DFT results

Rh(hfac)(CO)$_{2}$* → Rh(hfac)(CO)* + CO* on Rh(111) with 7.6 O atoms nm⁻² preadsorbed, 1.57 nm² cell, hfac: hexafluoroacetylacetonate; RPBE//rev-vdW-DF2 (remark: the layer has a lower arrangement that the search missed; the layer rearranges into a higher form than its reference, and a lower one may exist; the search may have missed a lower arrangement of the layer); energy of the transition state relative to the gas-phase reactant: 1.01 eV; energy of the transition state less that on the clean surface, both relative to the gas: 1.15 eV
gas-phase dissociation TeMePh⁺ → TePh⁺ + CH3; ωB97M-V//ωB97X-D3(BJ) (remark: not checked against measurements); dissociation energy at 0 K: 2.65 eV
a-GeS$_{2}$, one N2 molecule, guest in the most stable position of one cell, its centre 3.32 Å from the nearest atom of the empty glass, nearest guest–host pair N–S at 3.13 Å; r²SCAN+rVV10 (remark: not checked against measurements; a learned potential made the glass); solution energy (from the free gas, negative if bound): -0.21 eV; zero-point correction to the solution energy: 0.03 eV
surface-hydroxylated m-HfO$_{2}$($\bar{1}$11) (2.3 OH_t and 2.3 OH_br per nm²), Cl atom (in Cl2P; bonded to P) of reacted PCl3 (split into Cl2P (on Hf and O) and Cl (on Hf)), 0.76 nm⁻² coverage; r²SCAN on r²SCAN+rVV10 geometries (remark: other products may be lower); Bader charge of Cl (ground state): -0.55 e; Bader charge of Cl (with the core hole, counting its charge): 0.10 e; adsorbate's gain of Bader electrons with the core hole (which overstates the charge transfer): 0.18